Calculations on the reaction CH3CH* → CH3* + CH* on Mo(321) with rev-vdW-DF2 (remark: not checked against measurements) yield a reaction energy (each species adsorbed separately) of -0.85 eV.

With LDA on rescaled PBEsol geometries, we obtain for the step along [001] on the (110) surface of RuAl in Pm-3m (unreconstructed, one layer high, from the vicinal (210) surface with terraces 6.3 Å wide, second lowest-energy edge termination in PBEsol at midway chemical potentials, whose least coordinated atom is Ru with 8 neighbours, with 0.5 fewer Al atoms per period than the crystal and its terraces would have) (remark: such dipoles came out smaller than the few measured ones) a step dipole moment per period (positive if it lowers the work function) of 0.129 D.

Calculations on an isolated Be⁰–Os⁰ atom pair (lowest electronic state found, relative to the separate atoms) with scalar-relativistic LDA (remark: not checked against measurements) yield an interaction energy (0.15 Å apart) of 8881.3 eV, an interaction energy (0.2 Å apart) of 4891.0 eV, an interaction energy (0.25 Å apart) of 2976.7 eV, an interaction energy (0.3 Å apart) of 1945.5 eV, an interaction energy (0.35 Å apart) of 1324.3 eV and an interaction energy (0.4 Å apart) of 923.6 eV.

With r2SCAN+rVV10, we obtain for the S-adatom defect on free-standing monolayer SnS in the puckered phase (remark: one charge is never the lowest in HSE06 (negative U); an unsure charge correction; such values missed their lab check) a transition level above valence band (+2/+1) of -0.23 eV, a transition level below conduction band (+2/+1) of 2.10 eV and a transition level relative to the vacuum level (+2/+1) of -5.19 eV.